Simulation summary

Calculations on the reaction TiF* + H* → Ti* + HF* on Si/Ti-terminated C54-TiSi2(131) (axes a < b < c) with r2SCAN+rVV10//rev-vdW-DF2 (remark: the same calculation in rev-vdW-DF2 missed its lab check; only an estimate, as no saddle converged) yield an activation barrier with respect to the separately adsorbed reactants of 2.08 eV.

With r²SCAN, we obtain for an O atom (bonded to 1 In, 1 Ga and 1 Zn; 3.74 Å from the defect) at interstitial H (charge -1; as H on metal; nearest metals Zn at 1.6 Å, Zn at 1.7 Å, Ga at 2.3 Å, Zn at 2.8 Å and In at 3.1 Å) in amorphous oxide with a metal composition of In:Ga:Zn = 1:3:6 (remark: such values missed their lab check; a learned potential made the glass; usually not the lowest form at this charge) a C_Q(¹⁷O) of 5.25 MHz and an asymmetry parameter η of the electric field gradient tensor of 0.38.